Task: estimate the DFT (PBEsol) result for a (010)-oriented surface of orthorhombic CuK₂NbSe₄ (Fddd, orthorhombic) (16.7 Å film).
Answer: conduction band minimum below the vacuum level 3.6 eV

Q: What does HSE06 hybrid DFT give for tetragonal Nb₈Sc (I4/mmm, tetragonal)?
A: The calculated band gap is 0.0 eV.